Computed values

Formula  Symmetry  Functional  States at Fermi level with spin-orbit coupling [per eV per atom]
thallium indium chromium chloride (Tl3InCr2Cl9)  P-3m1, trigonal  r²SCAN+U+rVV10  0.09